Relaxed structures from a DFT study of these cases:
- H2 adsorbed on a full inhibitor layer of 1,3-dimethylimidazol-2-ylidene (bound by IMe → C5H7N2* + ½ H2; 3.4 per nm²) on bare Cu(111)
- the reaction C5H7N2* + H2 → IMe + H* at a full inhibitor layer of 1,3-dimethylimidazol-2-ylidene (bound by IMe → C5H7N2* + ½ H2; 3.4 per nm²) on bare Cu(111)

They can include metastable forms and reference structures, such as a clean host or a free molecule. Learned potentials proposed many of the starting structures, and made any amorphous part.

A slab (C20Cu108H29N8), relaxed in r2SCAN+rVV10 with the first 54 atoms held:
165
Lattice="13.0813 0 0 -6.5407 11.3288 0 0 0 27.5" pbc="T T F"
Cu 2.907 0 6
Cu 7.267 0 6
Cu 11.628 0 6
Cu 0.727 1.259 6
Cu 5.087 1.259 6
Cu 9.448 1.259 6
Cu -1.454 2.518 6
Cu 2.907 2.518 6
Cu 7.267 2.518 6
Cu 0.727 3.776 6
Cu 5.087 3.776 6
Cu 9.448 3.776 6
Cu -1.454 5.035 6
Cu 2.907 5.035 6
Cu 7.267 5.035 6
Cu -3.634 6.294 6
Cu 0.727 6.294 6
Cu 5.087 6.294 6
Cu -1.454 7.552 6
Cu 2.907 7.552 6
Cu 7.267 7.552 6
Cu -3.634 8.811 6
Cu 0.727 8.811 6
Cu 5.087 8.811 6
Cu -5.814 10.07 6
Cu -1.454 10.07 6
Cu 2.907 10.07 6
Cu 1.454 0 8.056
Cu 5.814 0 8.056
Cu 10.174 0 8.056
Cu -0.727 1.259 8.056
Cu 3.634 1.259 8.056
Cu 7.994 1.259 8.056
Cu 1.454 2.518 8.056
Cu 5.814 2.518 8.056
Cu 10.174 2.518 8.056
Cu -0.727 3.776 8.056
Cu 3.634 3.776 8.056
Cu 7.994 3.776 8.056
Cu -2.907 5.035 8.056
Cu 1.454 5.035 8.056
Cu 5.814 5.035 8.056
Cu -0.727 6.294 8.056
Cu 3.634 6.294 8.056
Cu 7.994 6.294 8.056
Cu -2.907 7.552 8.056
Cu 1.454 7.552 8.056
Cu 5.814 7.552 8.056
Cu -5.087 8.811 8.056
Cu -0.727 8.811 8.056
Cu 3.634 8.811 8.056
Cu -2.907 10.07 8.056
Cu 1.454 10.07 8.056
Cu 5.814 10.07 8.056
Cu 13.075 0.005 10.093
Cu 2.141 1.247 10.121
Cu 6.548 1.236 10.086
Cu 10.886 1.239 10.086
Cu 4.352 2.506 10.09
Cu 8.723 2.479 10.101
Cu 2.147 3.757 10.113
Cu 6.535 3.761 10.074
Cu 10.895 3.752 10.079
Cu -0.001 4.999 10.092
Cu 4.363 5.037 10.106
Cu 8.722 5.06 10.119
Cu -2.209 6.279 10.105
Cu 2.167 6.274 10.068
Cu 6.538 6.283 10.081
Cu 4.342 7.538 10.074
Cu 0.003 7.565 10.102
Cu -2.187 8.8 10.081
Cu 6.534 8.789 10.06
Cu 4.331 10.034 10.12
Cu -4.354 10.05 10.08
Cu 0.018 10.058 10.137
Cu -2.178 11.319 10.08
Cu 0.009 2.496 10.16
Cu -4.358 7.548 10.197
Cu 2.15 8.832 10.193
Cu 2.18 11.316 10.221
Cu 7.26 10.023 12.024
Cu 2.908 0.023 12.09
Cu 5.064 1.273 12.119
Cu 2.916 2.507 12.12
Cu 7.255 2.547 12.083
Cu 11.615 2.518 12.1
Cu 5.075 3.768 12.133
Cu 9.441 3.789 12.076
Cu -1.474 5.012 12.086
Cu 2.915 5.015 12.11
Cu 7.244 4.998 12.099
Cu 0.724 6.261 12.063
Cu -1.475 7.507 12.064
Cu 2.877 7.478 12.075
Cu 5.098 8.75 12.128
Cu -1.48 10.065 12.073
Cu 5.085 11.288 12.066
Cu 7.211 0.049 12.223
Cu 9.493 1.294 12.248
Cu 5.08 6.258 12.186
Cu 7.238 7.513 12.177
Cu -3.619 8.88 12.218
Cu 0.708 1.169 12.309
Cu 0.726 3.766 12.29
Cu 0.659 8.767 12.346
Cu 2.948 9.991 12.329
Cu 9.427 6.287 12.373
H 5.808 7.533 13.134
C 6.673 0.248 14.14
C 0.525 1.228 14.25
C 9.939 1.36 14.196
C -3.237 9.135 14.165
C 0.207 9.064 14.24
H 7.278 9.85 14.203
C 0.673 3.728 14.284
C -3.714 6.68 14.289
H 2.655 7.555 14.312
C 3.255 10.182 14.252
H 5.721 0.753 14.356
H 0.675 6.418 14.402
H -2.196 9.372 14.394
H 10.871 1.863 14.48
H 7.449 0.848 14.621
H 9.123 1.94 14.636
H 9.786 3.996 14.599
H -0.188 4.305 14.632
H -3.827 9.94 14.609
H 1.578 4.203 14.677
H 8.03 4.173 14.744
N 0.08 10.287 14.83
N 9.936 0.06 14.865
N 0.558 2.413 14.91
H -1.034 6.417 14.859
N -3.557 7.899 14.877
H 5.664 9.971 14.9
H 4.269 7.446 15.024
C 6.714 10.203 15.07
N 0.371 0.298 15.243
C 8.986 4.406 15.222
C -0.037 6.749 15.162
C 3.263 7.844 15.175
N 9.169 5.833 15.342
N 0.013 8.188 15.273
N 3.282 9.286 15.289
H 7.071 9.679 15.958
H 0.226 6.308 16.124
H 2.823 7.423 16.08
H 9.028 3.959 16.215
C -3.663 7.811 16.246
C -0.177 10.171 16.176
C 3.497 11.251 16.232
C 0.435 2.232 16.269
C 0.312 0.9 16.481
C 9.19 6.507 16.543
C -0.223 8.848 16.459
C 3.43 9.926 16.5
H -0.3 11.037 16.802
H 10.148 0.775 16.879
H -3.548 8.675 16.878
H 0.457 3.06 16.956
H 0.186 0.33 17.386
H -0.407 8.319 17.379
H 3.464 9.384 17.43
H 9.036 6.007 17.484
